Formula  Space group  Case  Theory  Result
GaCrSe2  R-3m  -  GGA-PBE  D_calc 5.53 g/cm³; ΔE vs. competing phases 123 meV atom⁻¹; cohesive energy (E_coh) 3.39 eV per atom; DOS at EF 0.33 per eV per atom
NH4PBr4  P21  -  r2SCAN+D4  D_calc 2.73 g/cm³; ΔE vs. competing phases 27 meV atom⁻¹
gallium niobate  Pnc2  -  r²SCAN  D_calc 5.90 g/cm³; ΔE vs. competing phases 22 meV atom⁻¹; cohesive energy (E_coh) 5.98 eV per atom
ordered SrHf0.5Zr0.5O3  P21/c  no spin  r²SCAN  D_calc 6.52 g/cm³; cohesive energy (E_coh) 6.89 eV per atom